Calculated properties

Within HSE06, trigonal TlPO3 (space group P-31c) is found to have a theoretical band gap of 3.18 eV. orthorhombic YbMgAg (space group Pnma) was studied in r2SCAN, where its total magnetic moment per atom equals 0.00 Bohr magnetons per atom.